First-principles data

| crystal | symmetry | system | method | remark | result |
|---|---|---|---|---|---|
| ilmenite-type O$_{3}$SnZn | - | - | r2SCAN+rVV10 | - | shear modulus G 52 GPa; E-modulus 143 GPa |
| KO$_{2}$Pr | R-3m, No. 166 | (10-14) surface | DFT-r2SCAN | 4f levels left out | ionization energy 3.86 eV |
| SbTi$_{6}$Zn | Pm-3, No. 200 | - | DFT-r2SCAN | - | shear modulus G 61 GPa; E-modulus 155 GPa |
| AsSe$_{3}$Y$_{4}$ | I4/mmm, No. 139 | - | r2SCAN+rVV10 | - | equilibrium crystal shape (ECS) elongation 1; Wulff shape flatness 1.03; surface energy weighted by Wulff facet area fractions 0.79 J/m2; E$_{f}$ of a 5 nm nanoparticle -1.857 eV atom⁻¹; area fraction of {001} facets in the Wulff shape 33.7 % |